DFT results

- Sb$_{2}$STe$_{2}$ (space group R3m): PBE+D3(BJ) formation energy per atom -0.17 eV per atom